PBEsol on r²SCAN+rVV10 geometries run on a free-standing (101) film of 6 cation layers cut from tetragonal (P42/nmc) Hf0.5Zr0.5O2, indexed on a 3.6 × 3.6 × 5.2 Å cell, Hf and Zr in alternate planes, bare, doped with 1 Be for Hf and 1 O vacancy per 45 Å² cell, dopants in the second cation layer (remark: not checked against measurements; the doped film is only metastable) finished: ΔE_sol per Be, B4 BeO → m-HfO₂ = 1.333 eV per Be, change in vacuum-level offset upon doping (face nearer the dopants minus far face) = -0.82 eV
LDA on r²SCAN+rVV10 geometries run on isolated slab with 6 metal-atom layers built from bulk P21/c HfO₂ in the (001) orientation, 2×1 cell, bare, 1 Be on Hf sites and 1 O vacancy per 53 Å² cell, dopants in the outermost cation layer (remark: not checked against measurements) finished: ΔE_sol per Be, B4 BeO → m-HfO₂ = 0.434 eV per Be, change in vacuum-level offset upon doping (face nearer the dopants minus far face) = -0.19 eV